Computed values

We ran r2SCAN on an O atom (bonded to 5 In; 2.94 Å from the defect) at an O vacancy holding one H (charge +1; as H on metal; the missing O was bonded to 3 In; nearest metals In at 1.9 Å, In at 2.0 Å, In at 2.9 Å, In at 3.6 Å and In at 3.7 Å) in am-In2O3 (remark: not checked against measurements; a learned potential made the glass; without the cell's charged background, about 0.2 eV higher per unit of positive charge; with the core hole its sign may differ) and found that its initial-state oxygen 1s core-electron binding energy minus its mean value in the film without defects is 0.33 eV and its initial-state ΔBE(O 1s) vs. the same atom without the defect is 0.06 eV.
We ran r2SCAN on an O atom (bonded to 2 In and 1 Zn; 3.67 Å from the defect) at an O vacancy (charge +2; the missing O was bonded to 1 Ga and 2 Zn; nearest metals Zn at 2.1 Å, Zn at 3.1 Å, Zn at 3.3 Å, Zn at 3.4 Å and In at 3.4 Å) in amorphous InGaZnO4 of low density (5.24 g/cm³) (remark: not checked against measurements; a learned potential made the glass; includes a lasting rearrangement of the glass; without the cell's charged background, about 0.2 eV higher per unit of positive charge; with the core hole its sign may differ) and found that its initial-state oxygen 1s core-electron binding energy minus its mean value in the film without defects is -0.19 eV and its initial-state ΔBE(O 1s) vs. the same atom without the defect is 0.28 eV.
When an O atom (bonded to 2 In, 1 Ga and 1 Zn; 3.78 Å from the defect) at an O vacancy (charge 0; the missing O was bonded to 3 In and 1 Zn; nearest metals Zn at 1.6 Å, In at 2.0 Å, In at 2.2 Å, In at 2.4 Å and In at 3.6 Å) in amorphous multicomponent oxide with In, Ga and Zn cations in a mole ratio of 5:1:3 is calculated with r2SCAN (remark: not checked against measurements; a learned potential made the glass; it may ionize in a larger cell; with the core hole its sign may differ), the initial-state oxygen 1s core-electron binding energy minus its mean value in the film without defects is 0.70 eV and the initial-state ΔBE(O 1s) vs. the same atom without the defect is 0.07 eV.
We ran r2SCAN on an O atom (of a hydroxyl; neighbours Ga at 2.00 Å (which has 3 O), Ga at 2.03 Å (5 O); H at 0.967 Å; 0.97 Å from the defect) at interstitial H (charge -1; as a hydroxyl; nearest metals Ga at 2.5 Å, Ga at 2.5 Å, Zn at 2.6 Å, Zn at 2.7 Å and Ga at 3.1 Å) in amorphous ternary oxide containing gallium and zinc in a mole ratio of 2 to 1 (remark: not checked against measurements; a learned potential made the glass; metals trap two of the electrons, and in HSE06 such forms are almost never as stable as charge +1; includes a lasting rearrangement of the glass; without the cell's charged background, about 0.2 eV higher per unit of positive charge; with the core hole its sign may differ) and found that its initial-state oxygen 1s core-electron binding energy minus its mean value in the film without defects is 0.13 eV and its initial-state ΔBE(O 1s) vs. the same atom without the defect is 0.88 eV.